DFT results

crystal & space group & case & method & remark & result & measured \\
\hline
C40 WSi$_{2}$ & - & neutral silicon-site vacancy (V$_\text{Si}$), 27-atom cell, W-rich & DFT (r2SCAN) & doubtful: it includes the strain energy of another functional's geometry & formation energy 0.65 eV & - \\
α-V2O5 & Pmmn & Sn substituting for V, 25% Sn & DFT (r2SCAN) & - & calculated width of the largest electronic gap close to E$_{F}$ 1.410 eV; calculated HOMO-LUMO gap 0.000 eV & undoped V2O5 (Pmmn): band gap 2.1 eV \\